formula	symmetry	case	method	remark	axial ⁹¹Zr hyperfine coupling b (A∥ = a + 2b) [MHz]
monoclinic ZrO2	P21/c	Ca on Zr's site next to Ta on Zr's site, charge 0, spin 1/2, about C1 symmetry, nucleus: Zr with 7 O at 2.07 to 2.22 Å, 2.22 Å from the atom with the most spin	DD-PBE0 on HSE06 geometries	this charge is never the stable one; the isotropic part lacks core polarization	0.43